Calculated properties

compound & space group & case & functional & remark & ΔE_sub [eV] \\
\hline
Hf4C2SbTe & P-6m2, #187 & N atom occupying a C lattice site (N_C), substituted fraction x = 1/8 & r²SCAN+SOC & - & -0.88 \\
CoSb2-type iridium dinitride & - & B atom occupying a N lattice site (B_N) (site 1 of 2), substituted fraction x = 1/24 & PBEsol & - & 0.38 \\
Hg2SnSiAs4 & I-4, #82 & Al atom occupying a Hg lattice site (Al_Hg) (site 2 of 2), substituted fraction x = 1/8 & PET-OMAD-S (machine-learned potential) & - & -0.48 \\
In2AlSb3 & Cmc21 & Ge substituting for Al, 1 in 4 & r²SCAN & doubtful: it includes the strain energy of another functional's geometry & 0.33 \\